lutetium oxide fluoride (P4/nmm, No. 129)
functional: HSE06+D3
net spin moment: 0.00 μ_B/atom

KCaMoS3 (C2/m, No. 12)
functional: DFT-r2SCAN
net spin moment: 0.00 μ_B/atom

BaCaBiScO6 (F-43m)
functional: DFT-r2SCAN
net spin moment: 0.00 μ_B/atom

EuSeO4 (I41/a, No. 88)
functional: DFT-r2SCAN
remark: the magnetic order is undecided
net spin moment: 1.17 μ_B/atom

Ca3(CN2)Te2 (C2/m, No. 12)
functional: r²SCAN+rVV10
net spin moment: 0.00 μ_B/atom

SrFe2Se4 (I422, No. 97)
functional: r²SCAN+rVV10
net spin moment: 0.00 μ_B/atom

Cs3AgC4 (I-4m2, No. 119)
functional: DFT-PBEsol
net spin moment: 0.00 μ_B/atom

K2CoMnS4 (C2, No. 5)
functional: DFT-r2SCAN
net spin moment: 0.00 μ_B/atom

Ca2Y2S5 (P4/m, No. 83)
functional: r²SCAN+rVV10
net spin moment: 0.00 μ_B/atom

TiIrO4 (Cmmm, No. 65)
functional: DFT-r2SCAN
net spin moment: 0.00 μ_B/atom

magnesium silicon arsenide (C222, No. 21)
functional: DFT-r2SCAN
net spin moment: 0.00 μ_B/atom

SrCoN (P42/mmc, No. 131)
functional: DFT-r2SCAN
net spin moment: 0.00 μ_B/atom